Computed values

the study of adsorption in HSE06 (starting from r²SCAN+rVV10's structures) run on AgBiP2Se6(0001) (R-3, No. 148) finished: HSE06-calculated hydrogen adsorption energy ΔE_H = 1.21 eV
DFT (r2SCAN) run on Sc3ZnGa2 (P-3m1), (01-13) surface finished: surface energy = 1.4 J m⁻²
r²SCAN+rVV10 run on SnSiO3 (P2/c, No. 13) finished: formation energy = -2.4 eV per atom
hybrid DFT (HSE06) run on Fe2GeO5 (P-1, No. 2) finished: calculated energy band gap = 2.9 eV
r²SCAN+rVV10 run on CdBe2Te3 (Cmc21) finished: magnetization M = 0.0 μ_B/atom
DFT (r2SCAN) run on Sc2Ni3P4 (Cmce) finished: shear modulus = 61 GPa, tensile modulus = 159 GPa
r²SCAN, quasi-harmonic to first order run on Ir2ZrIn (I4/mmm) finished: direction-averaged linear expansion coefficient αL(300 K) computed with the r2SCAN functional = 8.1 ppm/°C, linear thermal expansivity α averaged from 300 K to 1000 K using the r2SCAN meta-GGA = 8.4 ppm/°C, Grüneisen γ (300 K, r²SCAN) = 2.17, (∂P/∂T)_V at 300 K (r2SCAN) = 5.08 MPa/K
hybrid DFT (HSE06) run on Ga3BN4 (Cm, No. 8) finished: formation energy = -0.5 eV per atom
BEEF-vdW, on RPBE's structures run on Nb4O5 (P42/nmc), (201) surface finished: BEEF-vdW-computed energy of adsorption for CO = -2.73 eV
DFT (r2SCAN) run on Ta4C3N(100) (Pm-3m, No. 221) finished: DFT-r2SCAN adsorption energy of atomic hydrogen = -0.35 eV, DFT-r2SCAN adsorption energy of atomic nitrogen = -0.32 eV, E_ads(H) − E_ads(N) (r2SCAN) = -0.024 eV
r²SCANh run on AgCu15Zn8Si8S32 (P1, No. 1) finished: magnetization M = 0.0 μ_B/atom
r²SCAN+rVV10 run on SrInBi (P4/nmm) finished: calculated energy band gap = 0.0 eV
DFT (r2SCAN) run on Y3PtAg2 (P4/mmm), (110) surface finished: surface energy = 1.1 J m⁻²
r²SCAN+rVV10 run on KLa2Se3 (P-3m1) finished: magnetization M = 0.0 μ_B/atom
DFT (r2SCAN) run on NiPt7N16 (R-3, No. 148) finished: shear modulus = 200 GPa, tensile modulus = 493 GPa
r²SCAN+rVV10 run on AgSn2Sb3 (Cc) finished: formation energy E_f of the most favorable swap defect between two different elements = 0.52 eV
HSEsol run on Pb7MgSn8Te16 (Cm) finished: magnetization M = 0.0 μ_B/atom
r²SCAN+U run on Ca8Cr7SbF40 (P-1) finished: atomic volume = 14 Å^3/atom
r²SCAN+U run on BiZn4Cr3(P2O7)4 (P1, No. 1) finished: magnetization M = 0.0 μ_B/atom
r²SCAN, at 0 K, by one route run on SrZrTeO6 (P312, No. 149) finished: Ps = 0 μC/cm2
DFT (r2SCAN) run on CoZn3 (I4/mmm, No. 139) finished: shear modulus = 57 GPa, tensile modulus = 150 GPa
r²SCAN+rVV10 run on InZr2Te4 (P-3m1, No. 164) finished: crystal density = 6.34 g/cm³, atomisation energy per atom = 4.39 eV per atom, density of states at the Fermi level = 0.46 per eV per atom
r²SCAN+rVV10 run on fcc Ir(110) (Fm-3m, No. 225) finished: surface energy = 3.6 J m⁻²
r²SCAN+rVV10 run on NbMo2Ga2 (P4/mbm, No. 127) finished: magnetization M = 0.0 μ_B/atom